Simulation summary

the PbSrSe2(110) surface (P4/mmm) (18.4 Å slab) was studied in BLYP, where its ionization potential (IP) equals 3.88 eV.
Within DFT (r2SCAN), Na substituting for Sr (4-fold site) in SrHfO3 (Cmcm) (12.5% Na) is found to have a cell parameter a of 8.125 angstrom, a b lattice parameter of 8.197 angstrom, a c-axis lattice parameter of 8.186 angstrom, an average of the 4 shortest interatomic distances from the doping site of 2.543 angstrom and a ΔV_atom/V_atom of -0.366 %.
Li substituting for Zn in CsMg2Zn2As3 (Pmmm) (1 in 8) was studied in DFT (r2SCAN), where its cell parameter a equals 4.240 angstrom, its b lattice parameter equals 4.381 angstrom, its c-axis lattice parameter equals 10.81 angstrom, its average of the 8 shortest interatomic distances from the doping site equals 2.854 angstrom and its ΔV_atom/V_atom equals 0.250 %.
Within hybrid DFT (HSE06), a neutral lanthanum-on-ruthenium antisite defect (La_Ru) (7-fold site) in Pt2Ru3La8 (P-1) (26 atoms per supercell, pure elements as reference) (remark: doubtful: it includes the strain energy of another functional's geometry) is found to have a formation energy of 1.00 eV.
Mn substituting for Mo in MoAl5 (P6322) (1 in 6) was studied in DFT-PBEsol, where its density of states within about 0.4 eV of the Fermi energy equals 0.225 states/eV per atom.
Within DFT (LDA), a 2D slab of MoW2Ta2S10 is found to have a CBM depth below vacuum of 5.83 eV.
the InTa4(100) surface (C2/m) (20.3 Å slab) was studied in hybrid DFT (HSE06), where its vacuum work function equals 4.28 eV.
Al3Ir (Pnma) was studied in rMS-RPBEl, where its density of states within about 0.4 eV of the Fermi energy equals 0.259 states/eV per atom.
Within DFT (r2SCAN), the IrK2O4(001) surface (C2/m) (5.8 Å slab) is found to have a mean nearest-neighbour distance of 2.110 angstrom, a geometric slab thickness excluding atomic radii of 3.526 angstrom and a minimum nearest-neighbour distance of 1.816 angstrom.
Within DFT-PBEsol, NpSe (Fm-3m) is found to have a volume of 23.0 A^3/atom.
TiSrO3 (R-3c) was studied in DFT (r2SCAN), where its cell parameter a equals 5.526 angstrom and its c-axis lattice parameter equals 13.52 angstrom.
Within rev-vdW-DF2, a neutral N interstitial in Ti5Si (R32) (24-atom cell, Ti-rich) (remark: doubtful: it includes the strain energy of another functional's geometry) is found to have a formation energy of -2.54 eV.
Within HSEsol, the Co3ZrSc2(110) surface (P4/mmm) (8.8 Å slab) is found to have a computed band gap Eg of 0.00 eV.
Within DFT (LDA), the neutral oxygen vacancy (V_O) (site 2 of 8) in Zn5Cd2MgO8 (Pm) (32 atoms per supercell, pure elements as reference) (remark: doubtful: it includes the strain energy of another functional's geometry) is found to have a formation energy of 4.50 eV.
Zr5Sc3N8 (R-3m) was studied in hybrid DFT (HSE06), where its density of states within about 0.4 eV of the Fermi energy equals 0.224 states/eV per atom.
Within HSEsol, a rhenium substitutional on platinum (Re_Pt) in L1₂-ordered AgPt3 (on 1 of 24 sublattice sites) is found to have a density of states within about 0.4 eV of the Fermi energy of 0.611 states/eV per atom.
A tin substitutional on magnesium (Sn_Mg) in layered hexagonal MoMgN2 (on 1 of 8 sublattice sites) was studied in r²SCAN+rVV10 (remark: doubtful: it includes the strain energy of another functional's geometry), where its substitutional energy equals 6.09 eV.
Al5GaN5P (R3) was studied in DFT (r2SCAN), where its computed largest gap near EF equals 2.729 eV and its computed energy gap between occupied and unoccupied states equals 2.729 eV.
LiAl2Pt3Pd6 (C2/m) was studied in DFT-PBEsol, where its ΔHf equals -0.53 eV atom⁻¹.
Mg2KCsSb2 (P4mm) was studied in DFT-PBEsol, where its directionally averaged hole effective mass (harmonic mean) equals 0.472 m0, its G_VRH equals 11.98 GPa, its Young's modulus (Voigt–Reuss–Hill average) equals 29.79 GPa, its second-order elastic constant C11 equals 50.40 GPa, its second-order elastic constant C12 equals 6.93 GPa and its second-order elastic constant C13 equals 11.70 GPa.
Within MACE-MPA-0 (machine-learned potential), the neutral gallium vacancy (V_Ga) in GaZn3Sr4 (Pmm2) (32 atoms per supercell, pure elements as reference) (remark: doubtful: it relaxed to a cell whose proportions differ from the given one's by over 8%) is found to have a formation energy of 1.00 eV.
Within DFT-PBEsol, a (001) film of Nb (about 14 Å thick, with Ta for the outermost Nb) is found to have a mean nearest-neighbour distance of 2.748 angstrom, a vertical distance between the top and bottom atoms of 11.75 angstrom and a dNN between a substituted site and the rest of the film of 2.722 angstrom.
L12 Pt3Mn (Pm-3m) was studied in TM (remark: doubtful), where its spin polarisation in the vicinity of the Fermi level equals 25.79 %.
the Ga3RhSc4(110) surface (P4/mmm) (4.7 Å slab) was studied in r²SCAN+SOC, where its vacuum work function equals 3.74 eV.